Task: estimate the DFT-r2SCAN result for silver in place of an iridium atom in amorphous Ir45Ta55 (averaged over sites) (remark: a learned potential made the glass).
Answer: net atomic charge of Ag from Bader analysis -0.48 e, Bader volume of Ag 16.1 Å³, magnetic moment of the silver atom, m(Ag) 0 μB and first-neighbour distance of the Ag atom 2.66 Å

Task: estimate the DFT-r2SCAN result for an added Ag atom in a-ZrSiO4 (net charge +1, mean of per-cell minimum-energy sites) (remark: a learned potential made the glass).
Answer: net atomic charge of Ag from Bader analysis 0.72 e and total spin moment of the cell 0.0 μB

Task: estimate the DFT-r2SCAN result for an added Ag atom in a-AlN (defect charge 0, ensemble average over cells) (remark: a learned potential made the glass; charge or spin leaves the guest in some cells).
Answer: Bader charge of Ag at the transition state of migration 0.07 e, total magnetic moment at the transition state of migration 1 μB, first-neighbor distance of Ag at the saddle point for migration 2.15 Å and strain energy of the glass at the transition state of migration 3.21 eV